First-principles data

Q: What does r2SCAN give for HfO9Sr3Zr2 (space group Cmmm)?
A: The volume is 14.1 Å³ per atom.